Computed values

PBEsol predicts that NbIr (Cmmm) has a density ρ of 15.11 g/cm³, a mean nearest-neighbor separation of 2.747 Å, a lattice parameter a of 6.528 Å, a lattice parameter b of 6.741 Å, a c-axis length of 2.848 Å and a mean distance between the niobium site and the 11 closest atoms of 2.783 Å. Experiment gives NbIr (L1_0, P4/mmm) a density of 15.2 g/cm³. HSE06 gives ordered Hg₀.₂Zn₀.₈S₀.₂Se₀.₈ (I4̄m2) a density ρ of 5.693 g/cm³, a mean nearest-neighbor separation of 2.461 Å, a lattice parameter a of 4.046 Å, a c-axis length of 28.87 Å and a mean distance between the mercury site and the 4 closest atoms of 2.644 Å. r2SCAN predicts that LaLiO₂ (P6₃/mmc) has a density ρ of 4.132 g/cm³, a mean nearest-neighbor separation of 1.947 Å, a lattice parameter a of 3.767 Å, a c-axis length of 11.63 Å and a mean distance between the lithium site and the 2 closest atoms of 1.779 Å. r2SCAN predicts that LaYGaSi (F4̄3m) has a density ρ of 5.573 g/cm³, a mean nearest-neighbor separation of 3.159 Å, a lattice parameter a of 7.294 Å and a mean distance between the silicon site and the 8 closest atoms of 3.159 Å.